## Ga on W's site in amorphous Ta40W35Si25, mean over sites
r²SCAN results
remark: not checked against measurements; a learned potential made the glass; only 2 sites gave a value
substitution energy (against bulk Ga and bulk W): 0.09 eV